Calculated properties

[r²SCAN+rVV10] non-crystalline SiO2 with 4.1 surface OH groups per square nanometer, Co(CO)3(NO) adsorbed on a full inhibitor layer of (dimethylamino)trimethylsilane (bound by SiMe3(NMe2) + H* → SiC3H9* + C2H7N; 2.8 per nm²), less one molecule per cell,, 1.45 nm² supercell (remark: one patch of a glass that a learned potential made; the slab has a lower form): minimum O(molecule)–H(surface) distance = 2.28 Å, height of the precursor's Co relative to the undisturbed layer's topmost non-H atom = -0.1 Å, net Bader charge on the adsorbed molecule = -0.01 e